DFT results

Within rev-vdW-DF2, the Si-terminated HfSi(210) slab with CCHCC adsorbed (bulk axes b < c < a) is found to have a closest C(ads)–Si(surf) contact of 1.93 angstrom, a closest C(ads)–Hf(surf) contact of 2.17 angstrom, a longest intra-adsorbate C-C bond length of 1.47 angstrom and a r(C–H) within the adsorbate of 1.10 angstrom.